Formula & Symmetry & Case & Functional & Remark & Result & experiment \\
\hline
(0001) rhombohedral indium(III) oxide surface & - & 4.9 Å thick film & DFT (PBE) & - & calculated minimum direct band gap 1.160 eV & bulk In2O3 (Ia-3): band gap = 2.61 eV \\
monoclinic Zr$_{2}$S$_{2}$SeTe & Pm, No. 6 & - & DFT (PBE) & doubtful & D(E) averaged from about 0.2 eV below to about 0.2 eV above E$_{F}$ 0.128 states/eV per atom & - \\
bismuth telluride (Bi$_{2}$Te$_{3}$) & - & two-dimensional crystal & hybrid DFT (HSE06) & - & VBM depth below vacuum 5.9 eV & - \\
TaWS2Se2 & P3m1 & Cl substituting for S (next to 3 W), 1 in 8 & r2SCAN+D3(BJ) & - & substitution energy E$_{sub}$ 0.8 eV & - \\
trigonal ZrHf$_{2}$CN$_{2}$ & P3m1, No. 156 & neutral Va$_{Zr}$ center, simulation box of 24 atoms & BLYP & - & D(E) averaged from about 0.4 eV below to about 0.4 eV above E$_{F}$ 0.160 states/eV per atom & - \\
hexagonal magnesium tin nitride (MgSnN$_{2}$) & P-6m2, No. 187 & O$_{N}$ center (next to 3 Mg and 2 Sn), 1 out of 16 & DFT (PBEsol) & - & substitution energy E$_{sub}$ -3.7 eV & - \\
(11-20) rhombohedral GaInPAs surface & R3m, No. 160 & 6.2 Å thick film & hybrid DFT (HSE06) & - & VBM depth below vacuum 5.5 eV & - \\
(0001) rhombohedral GaInO$_{3}$ surface & R-3, No. 148 & 19.1 Å thick film & DFT (PBE) & - & surface energy per unit area 1.0 J m⁻² & - \\